EtOH adsorbed on α-cristobalite SiO2(101) with 4.9 single silanols per nm², intact molecule, surface coverage 0.61 nm^-2
functional: ωB97M-V//r2SCAN+rVV10
remark: the same calculation in r2SCAN+rVV10 missed its lab check
adsorption energy (negative if bound): -0.81 eV